DFT results

Ce-Y-Ni compound CeYNi4 (space group No. 216) by DFT-r2SCAN => density 8.48 g/cc, cohesive energy Ec 4.78 eV per atom, N(EF) 1.01 per eV per atom
MnLiH2F6 (space group No. 2) by r2SCAN+rVV10 => density 3.17 g/cc, cohesive energy Ec 3.97 eV per atom
double perovskite Ba2NaIO6 by DFT-PBE => density 5.75 g/cc, energy relative to competing phases -57 meV atom⁻¹, cohesive energy Ec 4.27 eV per atom
potassium carbide KC9 (space group No. 12) by r2SCAN+rVV10 => density 1.93 g/cc, energy relative to competing phases 14 meV atom⁻¹, cohesive energy Ec 7.06 eV per atom, N(EF) 0.23 per eV per atom